| Formula | System | Method | Remark | Result |
|---|---|---|---|---|
| clean Co(0001) | reaction Ru(tmm)(CO)3 → C7H5O3Ru* + H* (by C-H scission; Ru(tmm)(CO)3 = tricarbonyl(trimethylenemethane)ruthenium) at a full inhibitor layer of butanal (bound by butanal → C4H7O* + ½ H2; 6.1 per nm²), less one molecule per cell,, 1.47 nm² cell | optB88-vdW//r2SCAN+rVV10 | not checked against measurements; an unconfirmed saddle; the inhibitors move aside, over an unknown barrier; the reference layer relaxed to a lower form; the top may be a constrained point on the way into the layer | apparent barrier (transition state vs. separated reactants) 1.67 eV; activation barrier from the adsorbed state 2.16 eV; shift of the transition-state energy by the inhibitor, inhibited less uninhibited surface, each at its best site 3.63 eV |
| clean, unfunctionalized surface of amorphous HfO2 | reaction Mo(PhEt)2 → Mo(PhEt)* + PhEt (Mo(PhEt)2 = bis(ethylbenzene)molybdenum), 1.19 nm² cell | ωB97M-V//r2SCAN+rVV10 | r2SCAN+rVV10 missed its lab check on barriers; a higher saddle may lie on the way; a lower path may exist; an unconfirmed saddle; one patch of a glass that a learned potential made | apparent barrier (transition state vs. separated reactants) 0.27 eV |
| bare Cu(110) | reaction [C6H5N]H* + Hf(NMe2)4 → [C6H5N]Hf(NMe2)3* + HNMe2 (Hf(NMe2)4 = tetrakis(dimethylamido)hafnium) at a full inhibitor layer of aniline (bound by aniline → C6H6N* + ½ H2; 3.7 per nm²), 1.08 nm² cell | rev-vdW-DF2//r2SCAN+rVV10 | not checked against measurements; a lower path may exist; an unconfirmed saddle | apparent barrier (transition state vs. separated reactants) 1.19 eV; activation barrier from the adsorbed state 1.85 eV |
| OH-terminated amorphous SiO2 (4.1 OH nm⁻²) | reaction O-H* + Ir(MeCp)(chd) → O-Ir(chd)* + MeCpH (Ir(MeCp)(chd) = (1,3-cyclohexadiene)(methylcyclopentadienyl)iridium) at a full inhibitor layer of (dimethylamino)trimethylsilane (bound by SiMe3(NMe2) + H* → SiC3H9* + C2H7N; 2.8 per nm²), 1.45 nm² cell | optB88-vdW//r2SCAN+rVV10 | not checked against measurements; from a constrained structure, not a true saddle; one patch of a glass that a learned potential made; the slab has a lower form | apparent barrier (transition state vs. separated reactants) 3.08 eV; activation barrier from the adsorbed state 3.92 eV; shift of the transition-state energy by the inhibitor, inhibited less uninhibited surface, each at its best site 2.71 eV |